formula  symmetry  theory  electron occupation of the 3d subshell per copper atom  occupied Cu 3d band center relative to the Fermi level [eV]
LaYCu  I4mm  r2SCAN  9.7  -3.16